Relaxed structures from a DFT study of Re on Y's site in YAl3N4 (Cm)

They can include metastable forms and reference structures, such as a clean host or a free molecule. Learned potentials proposed many of the starting structures, and made any amorphous part.

A periodic cell (Al27N36ReY8, charge +2, net moment 2 μB), relaxed in DD-RSH-CAM with forces of up to 0.12 eV/Å left:
72
Lattice="0 -9.8123 0 9.1326 0 5.0285 -8.6343 -4.9061 5.0669" pbc="T T T"
Y 0.023 -6.592 0.013
Y 0.023 -3.22 0.013
N 0.128 -8.444 1.219
N 0.127 -1.368 1.22
N 0.147 -4.906 1.29
Al 1.89 -8.233 2.07
Al 1.845 -4.904 2.068
Al 1.889 -1.575 2.07
Al -1.374 -11.393 2.436
Al -1.375 -8.234 2.435
Al -1.337 -4.907 2.4
N -1.187 -6.575 3.362
N 4.714 -4.907 3.426
N -1.187 -3.239 3.362
N -1.231 -9.813 3.45
N 4.764 -8.194 3.467
N 4.762 -1.62 3.467
N 1.297 -8.186 3.898
N 1.291 -4.903 3.928
N 1.295 -1.621 3.898
N -4.643 -9.809 3.97
N -4.645 -6.516 3.996
N -4.645 -3.29 3.995
Al 0.418 -6.548 4.401
Al 0.418 -3.26 4.402
Al -5.528 -11.446 4.482
Al 0.394 -9.81 4.451
Al -5.529 -8.173 4.482
Al 6.335 -8.11 4.509
Al 6.332 -4.904 4.454
Al 6.334 -1.697 4.508
Al -5.494 -4.903 4.571
Y 3.215 -8.164 5.041
Y -2.668 -6.536 5.034
Y 3.208 -4.907 5.038
Y -2.669 -3.277 5.034
Y 3.213 -1.649 5.041
Y -2.72 -9.814 5.068
N -2.57 -11.471 6.386
N 3.329 -9.813 6.365
N -2.571 -8.155 6.386
N 3.315 -6.522 6.42
N -2.505 -4.906 6.425
N 3.315 -3.291 6.42
N -5.857 -11.476 6.522
N 0.095 -9.81 6.495
N 6.008 -8.172 6.499
N -5.858 -8.144 6.522
N 0.119 -6.548 6.498
N 6.002 -4.904 6.5
N 0.12 -3.262 6.498
N 6.008 -1.636 6.497
N -5.75 -4.904 6.555
Al -0.867 -11.437 7.136
Al 5.023 -9.811 7.128
Al -0.868 -8.185 7.136
Al 5.034 -6.518 7.144
Al -0.782 -4.904 7.068
Al 5.034 -3.291 7.144
Al 1.835 -13.017 7.492
Al -4.028 -11.463 7.517
Al 1.861 -9.814 7.493
Al -4.029 -8.164 7.517
Al 1.835 -6.61 7.491
Al -3.991 -4.907 7.53
N 1.981 -11.434 8.496
N 1.98 -8.193 8.496
N 1.837 -4.906 8.669
N -1.395 -11.436 9.021
N -1.395 -8.182 9.021
N -1.218 -4.902 9.119
Re 0.473 -4.907 9.993

A periodic cell (Al27N36ReY8, charge +1, net moment 1 μB), relaxed in DD-RSH-CAM with forces of up to 0.12 eV/Å left:
72
Lattice="0 -9.8123 0 9.1326 0 5.0285 -8.6343 -4.9061 5.0669" pbc="T T T"
Y 0.022 -6.672 0.028
Y 0.022 -3.132 0.03
N 0.141 -8.491 1.281
N 0.14 -4.902 1.25
N 0.143 -1.317 1.281
Al 1.824 -4.901 2.05
Al 1.847 -8.262 2.077
Al 1.848 -1.539 2.079
Al -1.33 -11.363 2.439
Al -1.332 -8.258 2.44
Al -1.318 -4.903 2.387
N -1.177 -6.572 3.357
N 4.712 -4.904 3.424
N -1.177 -3.235 3.359
N -1.255 -9.811 3.511
N 4.764 -8.194 3.462
N 4.763 -1.613 3.463
N 1.304 -8.185 3.937
N 1.289 -4.9 3.923
N 1.301 -1.614 3.937
N -4.653 -9.807 3.973
N -4.648 -6.514 3.99
N -4.648 -3.284 3.989
Al 0.419 -6.548 4.407
Al 0.42 -3.253 4.407
Al -5.541 -11.445 4.486
Al 0.387 -9.806 4.483
Al -5.539 -8.168 4.486
Al 6.345 -8.115 4.494
Al 6.342 -4.901 4.452
Al 6.345 -1.686 4.496
Al -5.5 -4.9 4.573
Y 3.228 -8.17 5.047
Y -2.667 -6.538 5.015
Y 3.206 -4.902 5.034
Y -2.669 -3.272 5.015
Y 3.226 -1.637 5.046
Y -2.748 -9.805 5.095
N -2.576 -11.479 6.391
N 3.329 -9.81 6.379
N -2.577 -8.139 6.394
N 3.316 -6.519 6.415
N -2.519 -4.904 6.394
N 3.317 -3.287 6.416
N -5.863 -11.478 6.526
N 0.088 -9.807 6.517
N 6.015 -8.175 6.498
N -5.864 -8.135 6.526
N 0.111 -6.543 6.488
N 6.003 -4.902 6.501
N 0.112 -3.259 6.488
N 6.015 -1.626 6.498
N -5.734 -4.9 6.559
Al -0.8 -4.901 7.044
Al -0.874 -11.435 7.147
Al 5.031 -9.807 7.131
Al -0.873 -8.18 7.147
Al 5.039 -6.519 7.137
Al 5.039 -3.284 7.137
Al 1.832 -13.016 7.497
Al -4.042 -11.467 7.517
Al 1.857 -9.81 7.513
Al -4.043 -8.153 7.518
Al 1.832 -6.605 7.497
Al -3.995 -4.904 7.518
N 1.981 -11.433 8.495
N 1.981 -8.189 8.497
N 1.849 -4.904 8.614
N -1.402 -11.431 9.022
N -1.403 -8.181 9.022
N -1.265 -4.899 9.057
Re 0.442 -4.904 9.869

A periodic cell (Al27N36ReY8), relaxed in DD-RSH-CAM:
72
Lattice="0 -9.8123 0 9.1326 0 5.0285 -8.6343 -4.9061 5.0669" pbc="T T T"
Y 0.014 -6.716 0.03
Y 0.014 -3.093 0.03
N 0.131 -4.905 1.229
N 0.145 -8.474 1.342
N 0.142 -1.337 1.344
Al 1.809 -4.904 2.038
Al 1.838 -8.266 2.086
Al 1.836 -1.543 2.085
Al -1.331 -8.257 2.448
Al -1.311 -4.907 2.384
Al -1.332 -11.37 2.45
N 4.755 -8.198 3.447
N -1.186 -6.566 3.369
N 4.712 -4.908 3.42
N -1.188 -3.248 3.371
N 4.754 -1.617 3.447
N -1.266 -9.812 3.531
N 1.28 -4.904 3.916
N -4.663 -9.809 3.969
N 1.308 -8.188 3.961
N -4.663 -6.518 3.976
N -4.664 -3.289 3.976
N 1.305 -1.62 3.96
Al 6.376 -8.158 4.449
Al 0.411 -6.553 4.421
Al 6.349 -4.904 4.444
Al 0.411 -3.256 4.421
Al 6.375 -1.651 4.449
Al -5.553 -11.451 4.477
Al 0.385 -9.81 4.491
Al -5.554 -8.169 4.477
Al -5.556 -4.904 4.541
Y 3.237 -8.175 5.047
Y -2.687 -6.546 5.006
Y 3.198 -4.906 5.021
Y -2.69 -3.266 5.006
Y 3.236 -1.637 5.046
Y -2.764 -9.813 5.098
N -2.58 -11.483 6.39
N 3.33 -9.812 6.383
N -2.582 -8.143 6.39
N 3.317 -6.521 6.398
N -2.54 -4.907 6.364
N 3.317 -3.29 6.398
N -5.861 -11.476 6.521
N 0.083 -9.81 6.519
N 6.014 -8.183 6.493
N -5.861 -8.144 6.521
N 0.098 -6.547 6.469
N -5.744 -4.905 6.549
N 6.004 -4.904 6.497
N 0.1 -3.263 6.47
N 6.015 -1.626 6.493
Al -0.874 -11.444 7.139
Al 5.035 -9.811 7.128
Al -0.875 -8.179 7.14
Al 5.036 -6.524 7.124
Al -0.824 -4.905 7.057
Al 5.036 -3.284 7.124
Al 1.828 -13.043 7.497
Al -4.047 -11.473 7.514
Al 1.851 -9.813 7.514
Al -4.047 -8.155 7.515
Al 1.828 -6.583 7.497
Al -4.005 -4.907 7.501
N 1.973 -11.44 8.487
N 1.972 -8.186 8.487
N 1.827 -4.906 8.547
N -1.406 -11.436 9.009
N -1.407 -8.184 9.009
N -1.309 -4.904 8.981
Re 0.424 -4.908 9.898

A periodic cell (Al27N36ReY8, charge -1, net moment 3 μB), relaxed in DD-RSH-CAM with forces of up to 0.12 eV/Å left:
72
Lattice="0 -9.8123 0 9.1326 0 5.0285 -8.6343 -4.9061 5.0669" pbc="T T T"
N 0.127 -4.906 1.234
N 0.136 -8.405 1.281
N 0.124 -1.407 1.28
Al 1.803 -4.904 2.032
Al 1.813 -8.252 2.057
Al 1.807 -1.556 2.055
Al -1.31 -8.242 2.416
Al -1.315 -4.907 2.378
Al -1.316 -1.572 2.418
N -1.193 -6.559 3.371
N 4.681 -4.911 3.431
N -1.193 -3.254 3.374
N -1.245 -9.811 3.493
N 4.726 -8.185 3.457
N 4.724 -1.635 3.456
N 1.292 -8.189 3.941
N 1.288 -4.905 3.918
N 1.287 -1.62 3.938
N -4.641 -9.807 3.964
N 7.199 -9.815 3.995
N -4.609 -6.53 3.996
N -4.608 -3.271 3.995
Al 0.403 -6.546 4.416
Al 6.318 -4.906 4.449
Al 0.403 -3.263 4.415
Al -5.527 -11.447 4.482
Al 0.384 -9.81 4.472
Al -5.529 -8.169 4.483
Al 6.337 -8.155 4.483
Al 6.335 -1.658 4.483
Al -5.495 -4.901 4.552
Y -2.649 -6.537 5.038
Y -2.649 -3.281 5.04
Y 3.205 -1.646 5.046
Y -2.74 -9.814 5.073
Y 3.208 -8.159 5.05
Y 3.194 -4.904 5.059
N -2.588 -11.465 6.393
N 3.345 -9.81 6.363
N -2.591 -8.165 6.394
N 3.318 -6.529 6.418
N -2.541 -4.91 6.408
N 3.319 -3.274 6.414
N -5.851 -11.469 6.516
N 0.086 -9.812 6.52
N -5.854 -8.151 6.516
N 6.008 -8.173 6.507
N 0.082 -6.552 6.461
N 5.995 -4.903 6.496
N 0.087 -3.259 6.464
N 6.008 -1.636 6.508
N -5.753 -4.906 6.554
Al -0.882 -11.449 7.144
Al 5.044 -9.809 7.12
Al -0.883 -8.178 7.143
Al 5.04 -6.532 7.141
Al 5.04 -3.271 7.14
Al -0.826 -4.907 7.165
Al 1.818 -13.064 7.546
Al -4.062 -11.466 7.515
Al 1.883 -9.812 7.509
Al -4.063 -8.165 7.516
Al 1.814 -6.556 7.55
Al -4.02 -4.91 7.522
N 2.014 -11.424 8.478
N 2.015 -8.2 8.478
N 2.017 -4.897 8.537
N -1.443 -11.432 9.009
N -1.445 -8.192 9.008
Re 0.452 -4.912 9.737
Y 0.506 -11.605 10.07
Y 0.505 -8.018 10.069

A periodic cell (Al27N36ReY8, charge -2), relaxed in DD-RSH-CAM:
72
Lattice="0 -9.8123 0 9.1326 0 5.0285 -8.6343 -4.9061 5.0669" pbc="T T T"
N 0.129 -4.907 1.204
N 0.156 -8.466 1.301
N 0.156 -1.347 1.303
N 2.997 -9.812 1.74
Al 1.794 -4.905 2.037
Al 1.841 -8.278 2.075
Al 1.84 -1.53 2.079
Al -1.315 -11.355 2.402
Al -1.314 -8.268 2.402
Al -1.319 -4.906 2.358
N -1.195 -6.564 3.336
N -1.193 -3.245 3.336
N -1.251 -9.812 3.514
N 4.78 -8.143 3.494
N 4.687 -4.908 3.47
N 4.776 -1.676 3.494
N -4.686 -9.807 3.947
N 1.297 -8.187 3.95
N 1.279 -4.903 3.929
N 7.22 -9.813 3.995
N -4.601 -6.513 4.039
N -4.594 -3.287 4.038
N 1.298 -1.618 3.953
Al 0.387 -6.572 4.402
Al 0.388 -3.235 4.401
Al -5.544 -11.478 4.46
Al 0.382 -9.809 4.485
Al 6.395 -8.197 4.491
Al -5.545 -8.14 4.46
Al 6.348 -4.905 4.474
Al 6.392 -1.614 4.491
Al -5.558 -4.9 4.795
Y -2.788 -9.816 5.048
Y 3.233 -8.154 5.025
Y 3.233 -1.656 5.028
Y -8.572 -11.651 5.056
Y -8.575 -7.974 5.062
Y -2.61 -6.536 5.068
Y 3.183 -4.905 5.087
Y -2.605 -3.281 5.07
N 3.337 -9.809 6.331
N 0.005 -12.964 6.368
N -2.622 -11.434 6.401
N -2.624 -8.195 6.4
N 0.005 -6.662 6.367
N 3.306 -6.541 6.442
N -2.487 -4.911 6.426
N 3.305 -3.271 6.445
N -5.867 -11.468 6.526
N 0.073 -9.812 6.508
N -5.869 -8.153 6.525
N 6.002 -8.176 6.533
N 5.983 -4.903 6.504
N 6 -1.63 6.532
Al -0.91 -11.414 7.131
Al 5.03 -9.808 7.114
Al -0.911 -8.211 7.13
Al 5.032 -6.53 7.185
Al -0.735 -4.906 7.237
Al 5.033 -3.276 7.185
Al 1.72 -12.972 7.423
Al 1.72 -6.656 7.416
Al -4.064 -11.456 7.536
Al 1.86 -9.81 7.474
Al -4.066 -8.173 7.536
Al -3.898 -4.909 7.627
N 1.26 -4.909 7.962
N 1.994 -11.404 8.435
N 1.991 -8.218 8.437
N -1.391 -11.434 9.023
N -1.391 -8.187 9.023
Re 0.993 -4.904 9.744

A periodic cell (Al27N36ReY8, charge -3, net moment 1 μB), relaxed in DD-RSH-CAM with forces of up to 0.24 eV/Å left:
72
Lattice="0 -9.8123 0 9.1326 0 5.0285 -8.6343 -4.9061 5.0669" pbc="T T T"
N 0.135 -4.906 1.204
N 0.138 -8.427 1.332
N 0.137 -1.387 1.339
N 3.012 -9.812 1.759
Al 1.798 -4.905 2.037
Al 1.83 -8.292 2.054
Al 1.829 -1.516 2.06
Al -1.328 -11.365 2.411
Al -1.325 -8.259 2.406
Al -1.313 -4.906 2.357
N -1.204 -6.556 3.34
N -1.203 -3.255 3.342
N -1.26 -9.811 3.522
N 4.791 -8.14 3.503
N 4.685 -4.909 3.486
N 4.788 -1.68 3.504
N 1.302 -11.424 3.95
N -4.692 -9.807 3.938
N 1.305 -8.195 3.945
N 1.277 -4.904 3.928
N 7.237 -9.814 4.018
N -4.571 -6.524 4.037
N -4.562 -3.273 4.035
Al -5.542 -11.49 4.449
Al -5.542 -8.128 4.449
Al 0.383 -6.587 4.395
Al 0.382 -3.222 4.396
Al 0.382 -9.808 4.481
Al 6.408 -8.2 4.498
Al 6.356 -4.905 4.478
Al 6.406 -1.612 4.5
Al -5.61 -4.899 4.789
Y -2.803 -9.815 5.046
Y 3.231 -8.148 5.024
Y 3.23 -1.66 5.025
Y -8.553 -11.66 5.052
Y -8.557 -7.965 5.058
Y -2.591 -6.537 5.091
Y 3.174 -4.904 5.101
Y -2.588 -3.282 5.094
N -0.009 -12.914 6.322
N 3.339 -9.809 6.321
N -0.01 -6.712 6.32
N -2.627 -11.422 6.41
N -2.629 -8.208 6.409
N 3.315 -6.541 6.445
N 3.314 -3.268 6.447
N -5.858 -11.464 6.525
N 0.075 -9.812 6.507
N -5.861 -8.156 6.523
N 5.999 -8.177 6.534
N -2.469 -4.912 6.452
N 5.991 -4.904 6.502
N 5.997 -1.628 6.535
Al -0.903 -11.404 7.123
Al 5.027 -9.808 7.111
Al -0.905 -8.22 7.122
Al 5.04 -6.532 7.191
Al -0.696 -4.907 7.242
Al 5.041 -3.273 7.19
Al 1.715 -13.002 7.43
Al 1.713 -6.624 7.422
Al -4.066 -11.454 7.543
Al 1.862 -9.809 7.469
Al -4.068 -8.176 7.543
Al -3.892 -4.91 7.636
N 1.132 -4.907 7.872
N 2.003 -11.406 8.416
N 1.999 -8.214 8.42
N -1.384 -11.433 9.024
N -1.384 -8.188 9.024
Re 0.966 -4.914 9.759

A periodic cell (Al27N36ReY8, charge -4), relaxed in DD-RSH-CAM:
72
Lattice="0 -9.8123 0 9.1326 0 5.0285 -8.6343 -4.9061 5.0669" pbc="T T T"
N 0.149 -4.906 1.246
N -0.006 -8.356 1.395
N 0 -1.454 1.396
Al 1.747 -8.462 2.017
Al 1.837 -4.905 2.041
Al 1.749 -1.354 2.023
Al -1.339 -4.905 2.369
Al -1.399 -11.385 2.49
Al -1.4 -8.235 2.491
N 2.944 -9.814 2.663
Al 4.789 -9.814 2.704
N -1.279 -6.503 3.413
N 4.795 -4.907 3.422
N -1.278 -3.303 3.411
N 4.963 -8.096 3.536
N 4.962 -1.72 3.537
N -1.368 -9.811 3.577
N -4.705 -9.807 3.887
N -4.61 -6.528 3.862
N 1.277 -4.904 3.935
N -4.61 -3.277 3.861
N 1.097 -11.459 4.008
N 1.097 -8.162 4.006
Al -5.68 -4.904 4.228
Al -5.55 -11.496 4.392
Al -5.55 -8.123 4.391
Al 0.332 -6.538 4.444
Al 0.332 -3.272 4.444
Al 0.286 -9.811 4.524
Al 6.44 -4.905 4.46
Al 6.522 -8.192 4.552
Al 6.522 -1.62 4.553
Y 3.153 -8.236 4.772
Y 3.155 -1.572 4.775
Re -7.971 -4.901 5.005
Y 3.238 -4.905 4.999
Y -8.476 -11.654 5.09
Y -2.87 -9.814 5.102
Y -8.475 -7.971 5.092
Y -2.732 -6.512 5.059
Y -2.733 -3.305 5.058
N 3.331 -9.81 6.221
N 3.337 -6.618 6.244
N 3.336 -3.194 6.244
N -2.543 -11.469 6.382
N -2.543 -8.16 6.384
N -2.539 -4.909 6.448
N 5.995 -4.904 6.428
N -5.796 -11.464 6.507
N 0.076 -9.812 6.535
N -5.798 -8.155 6.509
N 6.017 -8.195 6.529
N 0.048 -6.561 6.463
N 0.049 -3.253 6.465
N 6.016 -1.61 6.53
Al 5.031 -6.584 7.036
Al 5.031 -3.224 7.036
Al 4.999 -9.808 7.051
Al -0.843 -11.444 7.153
Al -0.843 -8.181 7.154
Al -0.782 -4.906 7.229
Al 1.892 -9.811 7.41
Al 1.826 -6.601 7.357
Al 1.826 -3.212 7.359
Al -3.965 -11.471 7.548
Al -3.967 -8.155 7.548
N 1.91 -4.907 8.132
N 2.018 -11.422 8.364
N 2.016 -8.2 8.365
N -1.285 -11.428 9.041
N -1.283 -8.196 9.043
N -1.224 -4.907 9.083

A periodic cell (Al27N36ReY8, net moment 2 μB), relaxed in DD-RSH-CAM:
72
Lattice="0 -9.8123 0 9.1326 0 5.0285 -8.6343 -4.9061 5.0669" pbc="T T T"
Y 0.024 -6.708 0.029
Y 0.023 -3.102 0.03
N 0.139 -4.906 1.234
N 0.15 -8.46 1.354
N 0.157 -1.351 1.354
Al 1.818 -4.905 2.045
Al 1.849 -8.261 2.097
Al 1.852 -1.548 2.098
Al -1.306 -4.907 2.389
Al -1.324 -11.367 2.453
Al -1.327 -8.258 2.454
N -1.179 -6.568 3.369
N 4.713 -4.907 3.428
N -1.178 -3.245 3.369
N 4.766 -1.613 3.449
N -1.251 -9.814 3.534
N 4.766 -8.201 3.451
N 1.286 -4.904 3.921
N 1.319 -11.431 3.97
N -4.653 -9.809 3.974
N 1.319 -8.189 3.969
N -4.649 -6.521 3.979
N -4.648 -3.286 3.979
Al 0.417 -6.553 4.425
Al 0.418 -3.255 4.426
Al -5.543 -11.453 4.476
Al 0.397 -9.81 4.5
Al -5.544 -8.168 4.477
Al 6.377 -8.159 4.458
Al -5.544 -4.904 4.531
Al 6.349 -4.904 4.452
Al 6.378 -1.647 4.458
Y -2.675 -6.546 5.012
Y 3.202 -4.907 5.035
Y -2.674 -3.267 5.01
Y -2.753 -9.813 5.102
Y 3.248 -8.175 5.054
Y 3.249 -1.637 5.053
N -2.575 -11.48 6.397
N 3.339 -9.813 6.389
N -2.575 -8.147 6.397
N 3.324 -6.526 6.407
N -2.536 -4.906 6.361
N 3.325 -3.287 6.407
N -5.855 -11.478 6.528
N 0.089 -9.811 6.526
N 6.022 -8.184 6.498
N -5.854 -8.143 6.529
N 0.098 -6.549 6.469
N 6.01 -4.904 6.501
N 0.1 -3.26 6.469
N 6.024 -1.624 6.495
N -5.741 -4.904 6.553
Al -0.868 -11.445 7.145
Al 5.044 -9.81 7.133
Al -0.868 -8.177 7.146
Al 5.043 -6.527 7.13
Al -0.817 -4.903 7.071
Al 5.043 -3.282 7.129
Al -4.04 -11.471 7.52
Al 1.86 -9.814 7.517
Al -4.039 -8.156 7.521
Al 1.821 -6.572 7.497
Al -3.997 -4.907 7.499
Al 1.821 -3.244 7.498
N 1.982 -11.443 8.488
N 1.981 -8.184 8.489
N 1.851 -4.908 8.528
N -1.402 -11.436 9.019
N -1.403 -8.183 9.018
N -1.278 -4.901 8.961
Re 0.453 -4.906 9.934

A periodic cell (Al27N36ReY8, charge -2, net moment 2 μB), relaxed in DD-RSH-CAM with forces of up to 0.17 eV/Å left:
72
Lattice="0 -9.8123 0 9.1326 0 5.0285 -8.6343 -4.9061 5.0669" pbc="T T T"
N 0.135 -4.906 1.236
N 0.148 -8.41 1.301
N 0.15 -1.399 1.3
N 3.016 -9.811 1.748
Al 1.855 -8.273 2.057
Al 1.815 -4.905 2.051
Al 1.856 -1.536 2.058
Al -1.337 -11.371 2.398
Al -1.339 -8.252 2.398
Al -1.334 -4.907 2.373
N -1.204 -6.561 3.339
N -1.202 -3.249 3.338
N -1.245 -9.812 3.49
N 4.789 -8.139 3.5
N 4.692 -4.909 3.465
N 4.786 -1.68 3.5
N -4.705 -9.807 3.943
N 1.3 -8.192 3.929
N 1.282 -4.903 3.928
N 1.3 -1.615 3.93
N 7.241 -9.812 4.04
N -4.592 -6.514 4.038
N -4.587 -3.288 4.038
Al 0.387 -6.581 4.393
Al 0.387 -3.227 4.393
Al -5.549 -11.491 4.457
Al 0.387 -9.81 4.468
Al 6.398 -8.198 4.503
Al -5.551 -8.127 4.458
Al 6.344 -4.905 4.467
Al 6.396 -1.612 4.503
Al -5.574 -4.902 4.796
Re -8.169 -4.902 4.86
Y -2.792 -9.816 5.03
Y 3.227 -8.155 5.019
Y 3.226 -1.654 5.021
Y -8.581 -11.591 5.068
Y -8.583 -8.032 5.07
Y -2.601 -6.526 5.086
Y 3.191 -4.905 5.078
Y -2.597 -3.29 5.088
N 0.01 -12.934 6.336
N 3.329 -9.81 6.332
N 0.01 -6.691 6.335
N -2.619 -11.425 6.394
N -2.62 -8.205 6.393
N 3.31 -6.54 6.432
N 3.311 -3.271 6.433
N -5.858 -11.464 6.523
N 0.079 -9.812 6.502
N -5.859 -8.157 6.522
N 5.994 -8.174 6.537
N -2.456 -4.91 6.456
N 5.987 -4.903 6.5
N 5.993 -1.633 6.536
Al -0.9 -11.407 7.115
Al 5.02 -9.809 7.114
Al -0.901 -8.217 7.114
Al 5.029 -6.529 7.186
Al 5.031 -3.277 7.187
Al -0.684 -4.906 7.26
Al 1.716 -13.019 7.393
Al 1.714 -6.608 7.391
Al -4.055 -11.455 7.535
Al 1.856 -9.812 7.471
Al -4.055 -8.174 7.535
Al -3.882 -4.909 7.636
N 1.164 -4.907 7.97
N 1.975 -11.436 8.432
N 1.972 -8.189 8.434
N -1.385 -11.432 9.018
N -1.386 -8.19 9.018

A periodic cell (Al27N36ReY8, charge +1, net moment 3 μB), relaxed in DD-RSH-CAM:
72
Lattice="0 -9.8123 0 9.1326 0 5.0285 -8.6343 -4.9061 5.0669" pbc="T T T"
Y 0.021 -6.627 0.018
Y 0.021 -3.178 0.02
N 0.134 -8.419 1.31
N 0.142 -4.903 1.269
N 0.133 -1.386 1.31
Al 1.875 -8.23 2.089
Al 1.834 -4.901 2.063
Al 1.875 -1.571 2.089
Al -1.366 -11.384 2.449
Al -1.366 -8.236 2.449
Al -1.328 -4.904 2.403
N -1.191 -6.565 3.372
N 4.715 -4.904 3.427
N -1.19 -3.242 3.371
N -1.238 -9.81 3.488
N 4.766 -8.199 3.455
N 4.766 -1.611 3.454
N 1.309 -8.185 3.935
N 1.283 -4.9 3.926
N 1.309 -1.616 3.935
N -4.652 -9.805 3.97
N -4.654 -6.514 3.982
N -4.654 -3.285 3.981
Al 0.413 -6.548 4.421
Al 0.412 -3.253 4.422
Al -5.538 -11.448 4.472
Al 0.396 -9.807 4.478
Al -5.539 -8.165 4.473
Al 6.366 -8.15 4.474
Al -5.545 -4.9 4.528
Al 6.337 -4.901 4.454
Al 6.366 -1.651 4.473
Y 3.234 -8.163 5.048
Y -2.682 -6.536 5.026
Y 3.203 -4.904 5.034
Y -2.681 -3.269 5.025
Y 3.235 -1.641 5.048
Y -2.736 -9.812 5.081
N -2.574 -11.47 6.392
N 3.332 -9.809 6.378
N -2.574 -8.151 6.39
N 3.318 -6.52 6.41
N -2.523 -4.903 6.391
N 3.318 -3.285 6.41
N -5.856 -11.471 6.526
N 0.092 -9.807 6.509
N 6.014 -8.177 6.495
N -5.857 -8.143 6.526
N 0.103 -6.548 6.475
N -5.762 -4.901 6.549
N 6.007 -4.901 6.5
N 0.104 -3.255 6.475
N 6.014 -1.624 6.493
Al -0.866 -11.44 7.135
Al 5.032 -9.807 7.129
Al -0.866 -8.175 7.135
Al 5.036 -6.52 7.133
Al -0.8 -4.901 7.086
Al 5.035 -3.281 7.132
Al -4.031 -11.464 7.521
Al 1.857 -9.811 7.502
Al -4.031 -8.157 7.52
Al 1.82 -6.567 7.49
Al -3.999 -4.904 7.507
Al 1.821 -3.241 7.49
N 1.974 -11.442 8.49
N 1.973 -8.179 8.49
N 1.822 -4.903 8.565
N -1.396 -11.435 9.018
N -1.396 -8.177 9.018
N -1.214 -4.899 9.013
Re 0.488 -4.903 10.056

A periodic cell (Al27N36ReY8, charge -2, net moment 2 μB), relaxed in HSE06:
72
Lattice="0 -9.8123 0 9.1326 0 5.0285 -8.6343 -4.9061 5.0669" pbc="T T T"
N 0.135 -4.906 1.233
N 0.143 -8.415 1.299
N 0.145 -1.394 1.298
N 3.023 -9.811 1.744
Al 1.817 -4.905 2.05
Al 1.856 -8.276 2.052
Al 1.857 -1.534 2.052
Al -1.345 -11.368 2.399
Al -1.346 -8.252 2.399
Al -1.337 -4.905 2.369
N -1.207 -6.56 3.333
N -1.205 -3.247 3.333
N -1.251 -9.811 3.492
N 4.789 -8.138 3.499
N 4.689 -4.908 3.462
N 4.786 -1.68 3.5
N -4.707 -9.808 3.945
N 1.3 -8.193 3.924
N 1.281 -4.904 3.928
N 1.3 -1.615 3.926
N -4.588 -6.513 4.039
N -4.583 -3.291 4.039
N 7.247 -9.813 4.053
Al 0.386 -6.581 4.394
Al 0.386 -3.228 4.394
Al -5.547 -11.495 4.46
Al 0.388 -9.811 4.469
Al 6.398 -8.197 4.51
Al -5.548 -8.125 4.461
Al 6.344 -4.906 4.466
Al 6.397 -1.615 4.51
Al -5.581 -4.903 4.796
Re -8.152 -4.903 4.87
Y -2.796 -9.815 5.031
Y 3.227 -8.154 5.018
Y 3.226 -1.654 5.02
Y -8.58 -11.589 5.067
Y -8.581 -8.035 5.069
Y -2.599 -6.524 5.087
Y 3.189 -4.905 5.081
Y -2.596 -3.293 5.089
N 0.012 -12.935 6.335
N 3.325 -9.81 6.331
N 0.013 -6.692 6.334
N -2.62 -11.426 6.394
N -2.621 -8.203 6.393
N 3.314 -6.54 6.432
N 3.314 -3.271 6.433
N -5.86 -11.465 6.519
N 0.079 -9.812 6.496
N -5.861 -8.157 6.518
N 5.99 -8.174 6.537
N -2.446 -4.911 6.464
N 5.987 -4.904 6.494
N 5.989 -1.632 6.536
Al -0.898 -11.407 7.116
Al 5.017 -9.809 7.114
Al -0.899 -8.217 7.116
Al 5.033 -6.526 7.187
Al 5.035 -3.28 7.188
Al -0.679 -4.907 7.27
Al 1.718 -13.015 7.392
Al 1.717 -6.609 7.389
Al -4.061 -11.456 7.532
Al 1.85 -9.811 7.472
Al -4.062 -8.172 7.532
Al -3.88 -4.908 7.636
N 1.167 -4.906 7.971
N 1.973 -11.434 8.432
N 1.971 -8.189 8.434
N -1.383 -11.433 9.02
N -1.384 -8.19 9.02

A periodic cell (Al27N36ReY8, charge -1, net moment 1 μB), relaxed in DD-RSH-CAM with forces of up to 0.18 eV/Å left:
72
Lattice="0 -9.8123 0 9.1326 0 5.0285 -8.6343 -4.9061 5.0669" pbc="T T T"
Y 0.009 -6.751 0.03
Y 0.007 -3.057 0.03
N 0.126 -4.905 1.214
N 0.17 -8.448 1.407
N 0.169 -1.364 1.411
Al 1.801 -4.906 2.03
Al 1.856 -8.271 2.103
Al 1.856 -1.539 2.104
Al -1.303 -4.905 2.385
Al -1.328 -11.364 2.457
Al -1.327 -8.26 2.455
N 4.761 -8.196 3.439
N -1.187 -6.562 3.371
N 4.712 -4.907 3.424
N -1.188 -3.249 3.375
N 4.763 -1.618 3.439
N -1.263 -9.812 3.553
N 1.274 -4.906 3.912
N 1.328 -11.436 3.988
N -4.671 -9.81 3.975
N 1.33 -8.187 3.987
N -4.674 -6.519 3.97
N -4.673 -3.286 3.971
Al 6.41 -8.188 4.422
Al 0.408 -6.559 4.428
Al 6.354 -4.905 4.444
Al 0.409 -3.252 4.429
Al 6.412 -1.623 4.425
Al -5.565 -11.456 4.473
Al 0.4 -9.811 4.5
Al -5.562 -8.165 4.473
Al -5.608 -4.903 4.52
Y -2.699 -6.551 4.992
Y 3.191 -4.905 5.022
Y -2.7 -3.267 4.994
Y -2.771 -9.809 5.102
Y 3.263 -8.183 5.054
Y 3.263 -1.627 5.053
N -2.544 -4.908 6.319
N -2.578 -11.481 6.389
N 3.329 -9.812 6.4
N -2.578 -8.144 6.389
N 0.089 -6.552 6.445
N 3.318 -6.523 6.391
N 0.091 -3.257 6.446
N 3.318 -3.287 6.39
N -5.852 -11.474 6.525
N 0.083 -9.812 6.519
N 6.013 -8.187 6.503
N -5.854 -8.149 6.525
N 6.005 -4.905 6.5
N 6.012 -1.622 6.505
N -5.725 -4.905 6.558
Al -0.825 -4.905 7.049
Al -0.87 -11.448 7.138
Al 5.037 -9.809 7.136
Al -0.869 -8.175 7.137
Al 5.03 -6.526 7.122
Al 5.03 -3.283 7.122
Al -4.04 -11.471 7.516
Al 1.841 -9.811 7.524
Al -4.04 -8.154 7.516
Al 1.811 -6.548 7.497
Al -3.984 -4.908 7.49
Al 1.811 -3.262 7.496
N 1.965 -11.448 8.483
N 1.966 -8.175 8.484
N 1.815 -4.903 8.495
N -1.346 -4.905 8.871
N -1.41 -11.432 9.003
N -1.411 -8.191 9.001
Re 0.353 -4.909 9.975
